According to r2SCAN+rVV10, NiCoTe4 [P2/m] has a DOS(E_F) of 0.35 per eV per atom. At the r2SCAN meta-GGA level, Ag1 H1 Se1 [Ama2, No. 40] shows an electron DOS effective mass of 0.20 m₀, a CB effective density of states at room temperature of 2.2e+18 per cm³, an energy separation to the next conduction band of 1.66 eV, an effective mass of a hole (m*_h) of 0.36 m₀, a valence-band density-of-states effective mass of 0.51 m₀ and an effective density of states in the valence band at room temperature of 9.2e+18 per cm³. At the r2SCAN+rVV10 level, Mn1 S8 Ti4 [P3̄m1, No. 164] shows a resistivity × MFP, worst axis of 533 ×10⁻¹⁶ Ω m² and a charge-current spin polarization P_j of -70 %. At the r2SCAN meta-GGA level, calcium iridate [R3̄c, No. 167] shows an unscreened free-carrier plasma energy ħω_p of 2.30 eV, a minimum unscreened plasma energy over polarizations of 2.07 eV, a lowest bulk plasmon energy of 1.27 eV, a photon-energy span of the clear window above the plasmon of 0.51 eV, a solar absorptivity of the opaque material of 67 % and a light transmittance τ_v of a 10 nm layer of 57 %. At the r2SCAN meta-GGA level, Al1 V5 W4 [P4/mmm, No. 123] shows a magnetic moment of 0.00 μ_B/atom. At the r2SCAN+rVV10 level, Br2 O1 U1 [Cm, No. 8] shows a conduction-band effective mass of 9.50 m₀. According to r2SCAN meta-GGA, recoil-free γ-ray resonance absorption by tin-119 in P1 Sc5 Sn3 [P6₃/mcm, No. 193] has a Sn Mössbauer isomer shift with respect to CaSnO₃ or SnO₂ of 1.84 mm/s, a Sn quadrupole splitting of -1.14 mm/s, a V_zz at the Sn nucleus of 13.3 ×10²¹ V/m² and an EFG asymmetry parameter η at the Sn site of 0.49. According to r2SCAN meta-GGA, Cu1 Pd3 Zn6 [P2₁/m, No. 11] has a Cu–Zn nearest-neighbor distance of 2.51 Å, a Pd–Zn nearest-neighbor distance of 2.56 Å and a distance between nearest zinc atoms of 2.63 Å. According to r2SCAN meta-GGA, Nb4P3 [Cmcm] has an average volume per atom of 16.1 Å³/atom. According to r2SCAN meta-GGA, Mn2Ni9In [P4/mmm] has an average volume per atom of 11.7 Å³/atom. At the r2SCAN meta-GGA level, MnSn [P63/mmc] shows a calculated energy gap of 0.00 eV. According to r2SCAN+rVV10, Ni5GeSe2 [I4/mmm] has a colour parameter L* of 83, an a* (CIELAB colour) of -1, a b* of 5 and a CIELAB chroma C* of 5. According to r2SCAN+rVV10, Ca1 Cl6 K1 Pr1 [P3̄1c, No. 163] has a magnitude of the Ca quadrupole coupling constant of 0.329 MHz, a highest-frequency Ca NQR line of 0.070 MHz, a V_zz at the Cl nucleus of -2.96 ×10²¹ V/m², an EFG asymmetry parameter η at the Cl site of 0.40, a magnitude of the Cl quadrupole coupling constant of 5.85 MHz and a highest-frequency Cl NQR line of 3.00 MHz. At the r2SCAN meta-GGA level, lithium molybdate [R3̄, No. 148] shows a second-order elastic constant C11 of 69.9 GPa, a second-order elastic constant C12 of 40.6 GPa, a second-order elastic constant C13 of 27.2 GPa, a second-order elastic constant C33 of 93.3 GPa, a second-order elastic constant C44 of 17.1 GPa and a second-order elastic constant C14 of 0.4 GPa. At the r2SCAN+rVV10 shifted to the HSE06 gap level, C₁₂H₁₂F₆N₄Si [P1̄, No. 2] shows a photon energy hν at the 1 per micron onset of direct absorption of 4.54 eV, a calculated absorption edge offset above E_g of 0.09 eV, a photon energy hν at the 10 per micron onset of direct absorption of 4.54 eV, a direct-transition absorption coefficient α(589 nm) of 0.00 per μm and a maximum theoretical PV efficiency for a 0.5-micrometer-thick absorber (direct absorption only) of 0.0 %. At the r2SCAN+rVV10 shifted to the HSE06 gap level, C₂₁H₁₆N₂O [Cc, No. 9] shows a calculated absorption edge offset above E_g of 0.00 eV, a photon energy hν at the 10 per micron onset of direct absorption of 2.27 eV, a direct-transition absorption coefficient α(589 nm) of 0.00 per μm and a maximum theoretical PV efficiency for a 0.5-micrometer-thick absorber (direct absorption only) of 16.7 %.